| crystal | symmetry | case | method | remark | result |
|---|---|---|---|---|---|
| intermetallic Ta<sub>3</sub>W<sub>3</sub>Mo<sub>2</sub> | No. 38 | Bi dopant on a Ta site (next to 2 Mo, 2 Ta and 4 W), sublattice concentration 1/12 | DFT-PBEsol | - | ΔE<sub>sub</sub> 3.26 eV |
| molybdenum vanadium carbide (MoVC<sub>2</sub>) | No. 164 | (10-10) surface, 9.9-Å-thick slab | HLE17 | - | work function φ 5.31 eV |
| Ag<sub>2</sub>CuPS<sub>4</sub> (100) | No. 82 | 11.1-Å-thick slab | DFT (r2SCAN) | - | mean nearest-neighbour distance 2.178 angstrom; slab thickness between the outermost nuclei 11.65 angstrom; min. internuclear distance 1.994 angstrom |
| CoAsO<sub>4</sub> | No. 12 | isolated sheet, 1 ML | r2SCAN+D3(BJ) | - | valence band maximum below the vacuum level 7.76 eV |
| In<sub>8</sub>P<sub>4</sub>As<sub>3</sub>Sb | No. 8 | Cd dopant on an In site (site 7 of 8), sublattice concentration 1/16 | DFT (LDA) | doubtful: it includes the strain energy of another functional's geometry | ΔE<sub>sub</sub> 0.67 eV |
| intermetallic VNi<sub>2</sub>Zn | No. 123 | Al dopant on a Zn site, sublattice concentration 1/8 | DFT (r2SCAN) | - | electronic DOS in a window of about ±0.4 eV centered on the Fermi energy 0.684 states/eV per atom |
| tin molybdenum selenide (SnMoSe<sub>4</sub>) | No. 8 | isolated sheet, 1 ML | DFT (LDA) | - | electronic DOS in a window of about ±0.2 eV centered on the Fermi energy 0.413 states/eV per atom |
| barium zinc antimonide (BaZn<sub>2</sub>Sb<sub>2</sub>) | - | (100) surface slab, approximately 13 Å thick, indexed in the ordered unit cell, with Hg on the outermost Zn sites | DFT-PBEsol | - | mean nearest-neighbour distance 2.847 angstrom; distance between the outermost atomic planes 11.13 angstrom; substituent–host NN distance in the slab 2.757 angstrom |